Calculated properties

With r2SCAN+rVV10, we obtain for Ca2TiO4 in I4/mmm a density of 3.71 g/cm³, an energy above competing phases of 43 meV/atom and a cohesive energy of 6.37 eV/atom.

Calculations on Ca2Mg2Ga15 in R-3m, No. 166 with DFT (r2SCAN) yield a density of 5.34 g/cm³, a cohesive energy of 2.79 eV/atom and a states at Fermi level of 0.322 per eV per atom.

With DFT (r2SCAN), we obtain for a (001)-oriented Tb2Ir2Ga surface in C2/c, No. 15 a surface energy of 1.47 J/m2.

Calculations on wurtzite ZnO in P63mc with a fit to the RPA's screening (on r2SCAN's bands) yield an inverse range of the screening of 1.39 Å⁻¹.

Calculations on a (22-1)-oriented clinopyroxene MgGeO3 surface with r2SCAN+rVV10 yield a surface energy of 1.34 J/m2.

Calculations on Ni incorporated on the Ga sublattice in ordered In0.125Ga0.875Sb in F-43m, No. 216 with r2SCAN+rVV10, against HSE06's band edges yield a defect's acceptor level, above the valence-band top of 0.13 eV and a defect's deepest level, from the nearer band edge of 0.13 eV.

Calculations on K2ZnSnSe4 in I-42m, No. 121 with DFT (r2SCAN) yield a calculated band gap of 2.20 eV.

Calculations on HfPdGa2 in Pnma with DFT (r2SCAN) yield a net moment of 0.00 μB/atom.

With DFT (r2SCAN), we obtain for NaNdTiO4 in P-421m, No. 113 a volume of 12.9 Å³/atom.

With DFT (r2SCAN), we obtain for YPdIn in P-62m a net moment of 0.00 μB/atom.

Calculations on Ba4MgTa10O30 in Imm2 with hybrid DFT (HSE06) yield a calculated band gap of 4.08 eV.

With DFT (r2SCAN), we obtain for the dilute limit of Hf doping in ScZr5N4 in C2/m, No. 12 a heat of solution of Hf of -0.47 eV, a heat of solution of Hf at saturation of -0.17 eV and a change of volume by one atom of Hf of -0.2 Å³.

Calculations on the (110) surface of PuSb3 in C2/m with DFT (r2SCAN) yield a work function of 4.36 eV.

With DFT (r2SCAN), we obtain for Rh3Cu5 in R-3m, No. 166 (remark: the magnetic order is undecided) a net moment of 0.12 μB/atom.

Calculations on a (103)-oriented HfMoAl surface in Imma, No. 74 with DFT (r2SCAN) yield a work function of 4.37 eV.

With DFT (r2SCAN), we obtain for a (201)-oriented ordered Zr0.75Ti0.25N surface in Cmmm, No. 65 a surface energy of 1.51 J/m2.

With r2SCAN+rVV10, we obtain for a (100)-oriented ordered Ge0.5Si0.5S2 surface in P21/c, No. 14 an ionization energy of 6.64 eV.

Calculations on Ti9O2N4 in C2/m, No. 12 with DFT (r2SCAN) yield an energy of formation of -1.85 eV/atom.

With DFT (r2SCAN), we obtain for the (10-11) surface of Zr5Sn4 in P63/mcm a surface energy of 1.51 J/m2.

Calculations on As3TeSe6 in P21/m, No. 11 with r2SCAN+rVV10 yield a calculated band gap of 0.00 eV.

With DFT (r2SCAN), we obtain for double perovskite Sr2InTaO6 (face: (1 0 -2)) a surface energy of the lowest termination of (10−2) of 1.19 J/m².

With DFT-LDA, we obtain for a (310)-oriented La2Rh2Cd surface in P4/mbm, No. 127 a work function of 3.43 eV.

With DFT (r2SCAN), we obtain for Hf2IrAl8 in P4/mmm, No. 123 a bulk modulus of 123 GPa.

With DFT (r2SCAN), we obtain for CuHg2BSe4 in I-4 a shear modulus of 25 GPa and a Young's modulus of 66 GPa.